Simulation summary

Within r²SCAN, Sc2MoFe3 [P63/mmc] is found to have an optical reflectivity R at 450 nm of 52 %, an optical reflectivity R at 550 nm of 54 %, an optical reflectivity R at 633 nm of 56 % and an optical reflectivity R at 650 nm of 57 %.